| Crystal | Space group | Method | Electron band mass [mₑ] |
|---|---|---|---|
| Sc2O3 | R-3c | DFT-PBEsol | 1.59 |